Simulation summary

formula  symmetry  theory  formation energy [eV per atom]
Li5Al7H4  R-3m  r2SCAN+rVV10  -0.23